At the rev-vdW-DF2 level, CCHCHC(CC)CC* dissociation into CCHCHCCC* and C2* on Ru(101̄1) (remark: not checked against measurements) shows a reaction energy at infinite separation of the adsorbed species of -0.36 eV.